When Ti<sub>2</sub>Cr (Cmcm) (-1.5% biaxial strain in the (001) plane) is calculated with r²SCAN, the N(E) within ~0.2 eV of E<sub>F</sub> is 1.220 states/eV per atom, the E<sub>strain</sub> is 4.398 meV per atom and the mean in-plane stress σ<sub>∥</sub> (positive = tensile) is -3.409 GPa.